Calculated properties

Within r2SCAN+rVV10 with HSE06 band edges, Pm-3m CoAl(110) on P-4m2 Ga2AsP(100) [zincblende (110)] (remark: this method failed a lab check: a barrier's change between two metals on one substrate) is found to have an n-SBH of 0.603 eV and a p-SBH of 1.16 eV.